Computed values

ULa₂O₆ (P-3m1), (11-20) face, 5.9 Å thick
functional: HISS+SOC
calculated E_g^dir: 4.162 eV